Calculations on Mn2Pt2GaBi (R3m) (no spin) with DFT-PBE yield a calculated VBM–CBM gap of 0.00 eV.

Calculations on TaW2 (Fmmm) (+2.4% uniaxial strain along [001]) with BLYP yield a density of electronic states g(E) within roughly 0.2 eV on either side of the Fermi level of 0.447 states/eV per atom and an average Fermi velocity of 8.241 10⁵ m/s.